DFT results

When Zn5In2S8 (I-4m2, #119) is calculated with r²SCAN, the most intense Raman peak is 336 1/cm, the % of total integrated Raman intensity in the dominant peak is 36, the scattering efficiency per unit path length and solid angle of the strongest Raman peak is 770 ×10⁻⁹ per cm per sr, the Raman scattering efficiency dS/dΩ summed over all modes is 2100 ×10⁻⁹ per cm per sr and the average high-frequency dielectric constant ε_∞ is 5.56.
When strontium hexahydroxocuprate(II) (P2_1/c, #14) is calculated with r2SCAN and HSE06, the wavenumber of the most intense infrared band is 3478 1/cm, the band strength A of the most intense IR absorption is 2105 km/mol, the summed IR intensity ΣI_IR is 9524 km/mol and the maximum polar-mode LO frequency ω_LO is 3697 1/cm.